Calculated properties

BLYP predicts that B2 CaPd has a N(E) within ~0.2 eV of E_F of 0.384 states/eV per atom. r²SCAN predicts that Ta₂CrFe in Fm-3m, cubic ((001)-plane biaxial strain: +2%) has a N(E) within ~0.2 eV of E_F of 0.292 states/eV per atom, a mean Fermi velocity ⟨v_F⟩ of 3.896 10⁵ m/s, an energy difference ΔE with respect to the unstrained lattice of 18.58 meV/atom and a half-trace of the in-plane stress tensor (compression negative) of 10.02 GPa. BLYP gives YLaSi₂ in Amm2, orthorhombic (same cell size and shape as CaLaSi₂) a N(E) within ~0.2 eV of E_F of 0.778 states/eV per atom and a mean Fermi velocity ⟨v_F⟩ of 2.895 10⁵ m/s. r²SCAN predicts that Nb5Mo in Cmmm has a N(E) within ~0.2 eV of E_F of 1.220 states/eV per atom. GGA-PBEsol predicts that CdRhNiHg in F-43m, cubic has a N(E) within ~0.2 eV of E_F of 0.300 states/eV per atom, a mean Fermi velocity ⟨v_F⟩ of 6.033 10⁵ m/s, an arithmetic mean of the Voigt and Reuss shear moduli of 47.26 GPa, a VRH-averaged elastic modulus E of 128.9 GPa, a C11 of 182.6 GPa and a C12 of 144.4 GPa. mBEEF gives Mo₃Cu in Cmmm, orthorhombic a N(E) within ~0.2 eV of E_F of 0.575 states/eV per atom and a mean Fermi velocity ⟨v_F⟩ of 6.248 10⁵ m/s. HSE gives AuPAs in P3m1 a N(E) within ~0.2 eV of E_F of 0.374 states/eV per atom, a C11 of 143.6 GPa, a C12 of 83.16 GPa, a C13 of 82.99 GPa, a C33 of 139.2 GPa and a C44 of -17.34 GPa. OFR2 predicts that Pd₂Ni in I4/mmm, tetragonal (uniaxial strain ∥ [001]: +1%) has a N(E) within ~0.2 eV of E_F of 1.182 states/eV per atom, a mean Fermi velocity ⟨v_F⟩ of 3.322 10⁵ m/s, a DOS spin polarization near E_F of -69.83 % and a highest spin moment of any atom of 0.922 μB. GGA-PBEsol gives Pd₇In in I4/mmm, tetragonal (uniaxial strain ∥ [100]: +1%) a N(E) within ~0.2 eV of E_F of 1.268 states/eV per atom, an energy difference ΔE with respect to the unstrained lattice of 0.364 meV/atom and a longitudinal stress in uniaxial tension (+) or compression (−) of 0.732 GPa. vdW-DF-cx predicts that CuHf₂Sb₃ in P-4m2, tetragonal has a N(E) within ~0.2 eV of E_F of 0.522 states/eV per atom. GGA-PBEsol gives Y3Ru2Cu in P4/mmm a N(E) within ~0.2 eV of E_F of 0.521 states/eV per atom, an arithmetic mean of the Voigt and Reuss shear moduli of 44.26 GPa, a VRH-averaged elastic modulus E of 115.9 GPa, a C11 of 191.3 GPa, a C12 of 45.45 GPa and a C13 of 73.08 GPa. LDA (VWN) predicts that HfPdCuIn in F-43m, cubic has a N(E) within ~0.2 eV of E_F of 0.394 states/eV per atom and a mean Fermi velocity ⟨v_F⟩ of 5.146 10⁵ m/s. r²SCAN gives Hf2Ta2CN3 in Cmmm (on the lattice of Hf2Zr2CN3) a N(E) within ~0.2 eV of E_F of 0.287 states/eV per atom. HSE12 gives Au₂In in Cmcm, orthorhombic (same cell size and shape as Li₂In) a N(E) within ~0.2 eV of E_F of 0.189 states/eV per atom. LAK gives HfNb₂Mo in P4/mmm, tetragonal a N(E) within ~0.2 eV of E_F of 1.139 states/eV per atom and a mean Fermi velocity ⟨v_F⟩ of 4.294 10⁵ m/s. r²SCAN gives NiZn₈ in I4/mmm, tetragonal a N(E) within ~0.2 eV of E_F of 0.247 states/eV per atom. r²SCAN predicts that Hf₃Ru₂Ni in P4/mmm, tetragonal has a N(E) within ~0.2 eV of E_F of 0.645 states/eV per atom, an orientationally averaged unscreened plasma frequency of 4.608 eV, an ω_p (basal plane) of 4.343 eV, an intraband plasma energy for polarisation parallel to the c axis of 5.098 eV, a direction-averaged ρλ of 10.97 10⁻¹⁶ Ω m² and a resistivity–mean free path product in the basal plane of 13.02 10⁻¹⁶ Ω m². HISS gives Sc₂InC in R-3m, rhombohedral a N(E) within ~0.2 eV of E_F of 0.173 states/eV per atom and a mean Fermi velocity ⟨v_F⟩ of 7.503 10⁵ m/s. r²SCAN gives Ca₂LaSe₃ in Immm, orthorhombic a N(E) within ~0.2 eV of E_F of 0.350 states/eV per atom. HSE predicts that MoZn₂Al in P4/mmm, tetragonal (applied [100]–[001] shear of +4.5%) has a N(E) within ~0.2 eV of E_F of 0.413 states/eV per atom, a mean Fermi velocity ⟨v_F⟩ of 4.896 10⁵ m/s, an energy difference ΔE with respect to the unstrained lattice of 9.596 meV/atom and a shearing stress of 4.820 GPa. rSCAN predicts that Ti₂CuGe in P4/mmm, tetragonal has a N(E) within ~0.2 eV of E_F of 0.922 states/eV per atom and a mean Fermi velocity ⟨v_F⟩ of 2.688 10⁵ m/s. HSE gives TaVSi₄ in Cm, monoclinic (same cell size and shape as TaNbSi₄) a N(E) within ~0.2 eV of E_F of 0.452 states/eV per atom. HSE gives ScLa2Ga3 in P4/mmm a N(E) within ~0.2 eV of E_F of 0.409 states/eV per atom, an arithmetic mean of the Voigt and Reuss shear moduli of 38.24 GPa, a VRH-averaged elastic modulus E of 95.37 GPa, a C11 of 89.91 GPa, a C12 of 51.35 GPa and a C13 of 43.47 GPa. r²SCAN gives YAgZnAl2 in I4mm (on the lattice of YCuZnAl2) a N(E) within ~0.2 eV of E_F of 0.343 states/eV per atom. r²SCAN+SOC gives NbTiMo4 in P3m1 (remark: doubtful: the average over energy may be far from the value at the Fermi level itself, and can even change the other way) a N(E) within ~0.2 eV of E_F of 0.769 states/eV per atom. M06-SX gives Ti₂TaRe₃ in P3m1, trigonal a N(E) within ~0.2 eV of E_F of 0.474 states/eV per atom. GGA-PBEsol predicts that Zr2PdSi2 in Immm has a N(E) within ~0.2 eV of E_F of 0.627 states/eV per atom, an arithmetic mean of the Voigt and Reuss shear moduli of 98.61 GPa, a VRH-averaged elastic modulus E of 246.7 GPa, a ν (Hill average) of 0.251, a longitudinal acoustic velocity (polycrystalline average) of 6.560 km/s and a transverse elastic wave velocity in the polycrystal of 3.784 km/s. GGA-PBEsol gives Pd₃PtPb₄ in Pm, monoclinic a N(E) within ~0.2 eV of E_F of 0.364 states/eV per atom. HSE gives CoZnSi in P2₁/m, monoclinic (same cell size and shape as CoAlSi) a N(E) within ~0.2 eV of E_F of 0.306 states/eV per atom. MS1 predicts that SnCdSeTe in Pm, monoclinic (same cell size and shape as SnGeSeTe) has a N(E) within ~0.2 eV of E_F of 0.203 states/eV per atom and a mean Fermi velocity ⟨v_F⟩ of 6.365 10⁵ m/s. r²SCAN+rVV10 gives L12 NiPt₃ in Pm-3m, cubic a N(E) within ~0.2 eV of E_F of 1.317 states/eV per atom, a mean Fermi velocity ⟨v_F⟩ of 3.264 10⁵ m/s and a highest spin moment of any atom of 1.020 μB. r²SCAN-L gives CuSn₂ in Pnnm, orthorhombic a N(E) within ~0.2 eV of E_F of 0.364 states/eV per atom.